Task: estimate the PBE+D3(BJ) result for Ga2NP [P-6m2].
Answer: density ρ 3.900 g/cc, mean NN distance 2.094 angstrom, a 3.627 angstrom, unit-cell parameter c 6.892 angstrom and mean bond length between the Ga site and its 3 nearest neighbours 2.094 angstrom

Q: What does GGA-PBEsol give for stishovite (SiO2) [P42/mnm]?
A: The density ρ is 4.253 g/cc, the mean NN distance is 1.763 angstrom, the a is 4.188 angstrom, the unit-cell parameter c is 2.676 angstrom and the mean bond length between the Si site and its 6 nearest neighbours is 1.780 angstrom.
Experiment gives it a density of 4.285 g/cm³ (stishovite, 296 K, X-ray diffraction) and a = 4.179, c = 2.665 Å (stishovite, 298 K, X-ray diffraction).

Q: What does GGA-PBEsol give for Ni3Fe [Fm-3m]?
A: The density ρ is 9.015 g/cc, the mean NN distance is 2.403 angstrom, the a is 5.549 angstrom and the shortest interatomic distance involving Ni is 2.403 angstrom.

Q: What does PBE+D3(BJ) give for In3Al2B3N8 [Pmm2]?
A: The density ρ is 4.252 g/cc, the mean NN distance is 1.676 angstrom, the a is 2.907 angstrom, the b lattice parameter is 6.576 angstrom, the unit-cell parameter c is 11.09 angstrom and the mean bond length between the In site and its 3 nearest neighbours is 2.028 angstrom.

Q: What does GGA-PBEsol give for Ga4Al3N4Sb3 [Cm]?
A: The density ρ is 5.642 g/cc, the mean NN distance is 2.098 angstrom, the a is 11.53 angstrom, the b lattice parameter is 3.213 angstrom, the unit-cell parameter c is 12.44 angstrom and the cell angle beta (conventional cell) is 94.08 deg.

Task: estimate the GGA-PBEsol result for MnFe2Pd4Pt5 [Pmm2].
Answer: density ρ 15.22 g/cc, mean NN distance 2.704 angstrom, a 3.842 angstrom, b lattice parameter 3.851 angstrom, unit-cell parameter c 11.56 angstrom and mean bond length between the Pt site and its 12 nearest neighbours 2.725 angstrom

Q: What does DFT-LDA give for Ni3Al7 [Im-3m]?
A: The density ρ is 4.317 g/cc, the mean NN distance is 2.418 angstrom, the a is 8.250 angstrom and the mean bond length between the Ni site and its 9 nearest neighbours is 2.428 angstrom.

Q: What does GGA-PBE give for B20 nickel monosilicide [P213]?
A: The density ρ is 6.248 g/cc, the mean NN distance is 2.366 angstrom, the a is 4.518 angstrom and the mean bond length between the Ni site and its 13 nearest neighbours is 2.588 angstrom.
Experiment gives NiSi (orthorhombic, Pnma) a density of 5.92 g/cm³ (theoretical density).

Q: What does DFT-LDA give for ScGa3C [Pm-3m]?
A: The density ρ is 5.698 g/cc, the mean NN distance is 2.309 angstrom, the a is 4.265 angstrom and the mean bond length between the Ga site and its 2 nearest neighbours is 2.132 angstrom.

Task: estimate the GGA-PBEsol result for Li2NbSbO6 [R3].
Answer: density ρ 4.798 g/cc, mean NN distance 1.978 angstrom, a 5.229 angstrom, unit-cell parameter c 14.23 angstrom and mean bond length between the Sb site and its 6 nearest neighbours 2.007 angstrom

Q: What does GGA-PBE give for SbNbO4 [Pmn21]?
A: The density ρ is 3.972 g/cc, the mean NN distance is 1.920 angstrom, the a is 3.969 angstrom, the b lattice parameter is 6.377 angstrom, the unit-cell parameter c is 9.208 angstrom and the mean bond length between the Sb site and its 5 nearest neighbours is 2.263 angstrom.
Experimentally, SbNbO4 (stibiocolumbite, Pna21) has a density of 5.68 g/cm³.

Task: estimate the GGA-PBEsol result for Rb4ZrSe4 [P-43m] (+1% biaxial strain parallel to (110)).
Answer: density ρ 3.703 g/cc, mean NN distance 2.948 angstrom, minimum first-shell distance around Zr 2.529 angstrom, distance from Zr to its farthest first-shell neighbor 2.530 angstrom and relative change in the (110) interplanar spacing -0.845 %

Q: What does GGA-PBE give for CaF2-type nickel disilicide (-1.5% biaxial strain parallel to (001))?
A: The density ρ is 4.776 g/cc, the mean NN distance is 2.350 angstrom, the minimum first-shell distance around Si is 2.350 angstrom, the distance from Si to its farthest first-shell neighbor is 2.350 angstrom and the relative change in the (001) interplanar spacing is 2.084 %.
As measured, unstrained NiSi2 (cubic, Fm-3m) has a density of 4.83 g/cm³ (298 K).

Q: What does GGA-PBEsol give for potassium aluminate [Fd-3m]?
A: The density ρ is 2.534 g/cc, the mean NN distance is 2.131 angstrom, the a is 8.011 angstrom and the mean bond length between the K site and its 20 nearest neighbours is 3.380 angstrom.
Experiment gives it a = 7.69 Å (cubic, high-cristobalite related).

Q: What does r2SCAN+D3(BJ) give for As [Im-3m]?
A: The density ρ is 6.809 g/cc, the mean NN distance is 2.874 angstrom, the a is 3.318 angstrom and the shortest interatomic distance involving As is 2.874 angstrom.
Measurements on As (gray, R-3m) find a density of 5.78 g/cm³ (298 K).

Task: estimate the GGA-PBEsol result for Cr2VWMn4 [R-3m].
Answer: density ρ 10.05 g/cc, mean NN distance 2.408 angstrom, a 4.023 angstrom, unit-cell parameter c 19.75 angstrom and mean bond length between the Cr site and its 14 nearest neighbours 2.629 angstrom

Q: What does r²SCAN give for In2GaP3 [P3m1]?
A: The density ρ is 4.546 g/cc, the mean NN distance is 2.455 angstrom, the a is 4.068 angstrom, the unit-cell parameter c is 9.999 angstrom and the mean bond length between the P site and its 4 nearest neighbours is 2.495 angstrom.

Task: estimate the r²SCAN result for magnesium plumbide [P-3m1].
Answer: density ρ 5.626 g/cc, mean NN distance 3.169 angstrom, a 3.419 angstrom, unit-cell parameter c 7.458 angstrom and mean bond length between the Mg site and its 3 nearest neighbours 3.164 angstrom
When Mg2Pb (antifluorite, Fm-3m) is measured, the density is 5.1 g/cm³.

Task: estimate the GGA-PBEsol result for rock-salt BaTe [Fm-3m] (+1.2% uniaxial strain along [001]).
Answer: density ρ 5.195 g/cc, mean NN distance 3.470 angstrom, minimum first-shell distance around Te 3.470 angstrom, distance from Te to its farthest first-shell neighbor 3.516 angstrom and average lateral strain -0.122 %
Experiment gives unstrained BaTe (Fm-3m) a density of 5.13 g/cm³ (298 K).

Task: estimate the GGA-PBE result for HgGaS2Cl [P2/m].
Answer: density ρ 4.913 g/cc, mean NN distance 2.526 angstrom, b lattice parameter 3.549 angstrom and mean bond length between the Hg site and its 6 nearest neighbours 2.841 angstrom

Task: estimate the DFT-LDA result for ordered ZnGe0.5Si0.5N2 [P21].
Answer: density ρ 5.664 g/cc, mean NN distance 1.830 angstrom, a 5.307 angstrom, b lattice parameter 5.065 angstrom, unit-cell parameter c 6.271 angstrom and cell angle beta (conventional cell) 90.26 deg

Task: estimate the GGA-PBE result for Ti4TeO3 [P-6m2].
Answer: density ρ 6.180 g/cc, mean NN distance 2.280 angstrom, a 3.007 angstrom, unit-cell parameter c 12.60 angstrom and mean bond length between the O site and its 6 nearest neighbours 2.218 angstrom

Task: estimate the GGA-PBE result for NbW3AlN5 [P3m1].
Answer: density ρ 12.06 g/cc, mean NN distance 2.168 angstrom, a 2.880 angstrom, unit-cell parameter c 14.21 angstrom and mean bond length between the Al site and its 6 nearest neighbours 2.132 angstrom

Q: What does PBE+D3(BJ) give for ordered TaReS2.5Se1.5 [Pm]?
A: The density ρ is 8.416 g/cc, the mean NN distance is 2.435 angstrom, the a is 5.583 angstrom, the b lattice parameter is 3.226 angstrom, the unit-cell parameter c is 12.40 angstrom and the cell angle beta (conventional cell) is 90.08 deg.

Q: What does GGA-PBEsol give for Ga2AlSb3 [I-4m2]?
A: The density ρ is 5.105 g/cc, the mean NN distance is 2.653 angstrom, the a is 4.338 angstrom, the unit-cell parameter c is 18.38 angstrom and the mean bond length between the Sb site and its 4 nearest neighbours is 2.655 angstrom.

Q: What does GGA-PBEsol give for In3BAs4 [Cm]?
A: The density ρ is 5.665 g/cc, the mean NN distance is 2.357 angstrom, the a is 13.52 angstrom, the b lattice parameter is 4.048 angstrom, the unit-cell parameter c is 7.106 angstrom and the cell angle beta (conventional cell) is 99.00 deg.

Task: estimate the r²SCAN result for Cu2Ga2HfSnO8 [Imm2].
Answer: density ρ 7.088 g/cc, mean NN distance 2.004 angstrom, a 5.953 angstrom, b lattice parameter 6.054 angstrom, unit-cell parameter c 8.993 angstrom and mean bond length between the Ga site and its 6 nearest neighbours 2.020 angstrom

Task: estimate the GGA-PBEsol result for SrTiO3 [P4mm].
Answer: density ρ 5.138 g/cc, mean NN distance 2.085 angstrom, a 3.898 angstrom, unit-cell parameter c 3.904 angstrom and shortest interatomic distance involving Ti 1.900 angstrom
In the lab, SrTiO3 (cubic, Pm-3m) shows a density of 5.116 g/cm³ (single crystal, 293 K).

Q: What does GGA-PBEsol give for BaAuTeF [P4/nmm]?
A: The density ρ is 8.565 g/cc, the mean NN distance is 2.743 angstrom, the a is 4.525 angstrom, the unit-cell parameter c is 9.107 angstrom and the mean bond length between the Au site and its 4 nearest neighbours is 2.829 angstrom.

Q: What does GGA-PBE give for rutile vanadium dioxide [P42/mnm]?
A: The density ρ is 4.615 g/cc, the mean NN distance is 1.923 angstrom, the a is 4.585 angstrom, the unit-cell parameter c is 2.840 angstrom and the mean bond length between the V site and its 6 nearest neighbours is 1.930 angstrom.
Measurements on VO2 (P42/mnm) find a density of 4.65 g/cm³ (C4 (rutile type)) and a = 4.54 Å (rutile, X-ray diffraction).

Task: estimate the GGA-PBEsol result for Ti4MoN3 [P63/mmc].
Answer: density ρ 6.172 g/cc, mean NN distance 2.169 angstrom, a 2.930 angstrom, unit-cell parameter c 23.85 angstrom and mean bond length between the Mo site and its 12 nearest neighbours 2.906 angstrom

Q: What does rev-vdW-DF2 give for MoReS4 [P-6m2]?
A: The density ρ is 6.433 g/cc, the mean NN distance is 2.409 angstrom, the a is 3.176 angstrom, the unit-cell parameter c is 12.13 angstrom and the mean bond length between the S site and its 3 nearest neighbours is 2.409 angstrom.